Q: What does PET-OMat-S (machine-learned potential) give for Al2In2NPAs2 (Amm2)?
A: The Al4NPAs2–In4NPAs2 mixing energy (Amm2 endmembers as reference) is -15.47 meV/atom.